DFT results

DFT (PBEsol) run on Co6HfZr2Si6 [I4/mmm] finished: bulk modulus B_0 = 202 GPa
DFT (r2SCAN) run on AlAs₂In₃Sb₂ [Amm2], neutral fluorine interstitial, 32 atoms per supercell, pure elements as reference finished: E_form = -3.3 eV
DFT (PBEsol) run on (11-20)-oriented AlB2-type B₂Tb surface, slab thickness = 8.0 Å finished: average DOS within approximately ±0.2 eV of the Fermi level = 1.980 states/eV per atom, spin polarisation in the vicinity of the Fermi level = -82.07 %, largest local spin magnetic moment μ_spin = 6.058 μB
DFT (PBEsol) run on Zr6CN2 [P-31m] (remark: without LO-TO splitting) finished: ω_max(Γ) = 577 cm^-1
SevenNet-l3i5 (machine-learned potential) run on LiScTiRuO6 [P21] finished: mean atomic volume = 10 Å³/atom
DFT (r2SCAN) run on NbRu₃Ta₅W₃ [Pm] (remark: doubtful: the average over energy may be far from the value at the Fermi level itself, and can even change the other way) finished: average DOS within approximately ±0.4 eV of the Fermi level = 0.408 states/eV per atom
optB88-vdW run on SrPd4Al8 [C2/m], Pt substituting for Pd, 1 in 8 (remark: doubtful: it includes the strain energy of another functional's geometry) finished: substitution energy E_sub = -0.5 eV
r2SCAN+SOC run on (11-20)-oriented AuPd₂Si₄ surface [R-3m], slab thickness = 9.7 Å finished: average DOS within approximately ±0.2 eV of the Fermi level = 0.338 states/eV per atom
DFT (r2SCAN) run on (10-10)-oriented LaMgRu surface [P-62m], slab thickness = 12.5 Å finished: E_surf = 0.8 J/m^2
PET-OMat-S (machine-learned potential) run on Co₅Ni₄Pt₄ [I4/m] finished: bulk modulus B_0 = 147 GPa
r2SCAN+rVV10 run on Ag₃BaY₂ [P4/mmm] (remark: doubtful: it includes the strain energy of another functional's geometry) finished: heat of formation = -0.3 eV/atom
r2SCAN+rVV10 run on AsGa₇InP₇ [Cm], neutral native arsenic interstitial, simulation box of 32 atoms finished: net spin magnetisation per cell = 1 μB, largest local spin magnetic moment μ_spin = 0.140 μB
DFT (r2SCAN) run on Ag₆Ba₃Ga₈Pd₂Sr [Fmm2] (remark: doubtful: the cells may differ in a second way, such as a distortion that only some of them made, so their differences needn't come from the stated change) finished: alloy formation enthalpy from the P-4m2 parent compounds Ba₂PdAg₃Ga₄ and Sr₂PdAg₃Ga₄ = -1.86 meV per atom
hybrid DFT (HSE06) run on C₅Ge₃Si₄Sn₄ [P1], aluminum incorporated on the silicon sublattice (site 2 of 4), 1/8 substitution finished: average DOS within approximately ±0.4 eV of the Fermi level = 0.049 states/eV per atom
hybrid DFT (HSE06) run on RbTl3I4 [Cmmm], neutral H interstitial, 32-atom cell (remark: doubtful) finished: computed largest energy gap near the Fermi level = 1.436 eV
DFT (PBEsol) run on Cd3HgSe4 [Pmc21], (110) surface, 11.3 Å film finished: E_surf = 0.3 J/m^2
hybrid DFT (HSE06) run on Ag₂AuCu₃In₄Sn₂ [Fmm2] finished: computed band-gap energy = 0.0 eV
rev-vdW-DF2 run on Mo₂NbSe₈V [Pmm2] (remark: doubtful: it includes the strain energy of another functional's geometry) finished: alloy formation enthalpy from the Pmma parent compounds MoVSe₄ and MoNbSe₄ = 2.310 meV per atom
PET-MAD-S 1.6 (machine-learned potential) run on Ge₄Hf₂Mo₃ [P2₁/c], gallium incorporated on the germanium sublattice (next to 1 Ge, 3 Hf and 5 Mo), 1/16 substitution finished: substitution energy E_sub = 0.0 eV
HSEsol run on (0 1 0)-oriented Cd₃HgS₃Se surface [Cm], slab thickness = 10.4 Å finished: computed band-gap energy = 2.1 eV
DFT (PBEsol) run on (11-20)-oriented AlGeP surface [P3m1], slab thickness = 7.8 Å finished: E_surf = 1.0 J/m^2
PBEsol+U run on (1 1 0)-oriented half-Heusler AsLiZn surface, slab thickness = 16.6 Å finished: electron affinity χ = 3.2 eV
OFR2 run on Ni₂Si₂Zr [I4/mmm], vanadium incorporated on the silicon sublattice, 1/10 substitution (remark: doubtful: it includes the strain energy of another functional's geometry) finished: substitution energy E_sub = 2.7 eV
DFT (PBEsol) run on Al₆CuNiPt₂ [P3m1] finished: bulk modulus B_0 = 143 GPa
DFT (r2SCAN) run on HgMgTe₆Zn₄ [P3m1], aluminum incorporated on the zinc sublattice (site 2 of 4), x_Al = 6.25% finished: computed largest energy gap near the Fermi level = 0.819 eV, computed ε(lowest unoccupied) − ε(highest occupied) = 0.000 eV
DFT (r2SCAN) run on Au₃Pd₈, thin (100)-oriented layer, roughly 8 Å in thickness, a {510} face of the cubic parent, outermost palladium substituted with platinum finished: computed band-gap energy = 0.0 eV
DFT (PBEsol) run on Ti2Sn, (10-10) film, about 8 Å thick, with Si for the outermost Sn finished: electron work function = 4.0 eV
HISS run on BiSeBr, sheet (remark: doubtful) finished: electron affinity χ = 4.5 eV
DD-PBE0 run on Na4RuH6 [R-3c], Fe substituting for Ru, 1 in 4 finished: computed largest energy gap near the Fermi level = 4.528 eV, computed ε(lowest unoccupied) − ε(highest occupied) = 4.528 eV
r2SCAN+D3(BJ) run on (1 0 0)-oriented BaSe₄TiZn surface [P4/nbm], slab thickness = 8.1 Å finished: E_surf = 0.3 J/m^2
PET-MAD-S 1.6 (machine-learned potential) run on Ga2PBi [I-42d], (110) surface, 4.2 Å film finished: E_surf = 0.4 J/m^2
r2SCAN+rVV10 run on (1 1 0)-oriented Mg₂PdSc surface [F-43m], slab thickness = 4.7 Å finished: average DOS within approximately ±0.2 eV of the Fermi level = 1.046 states/eV per atom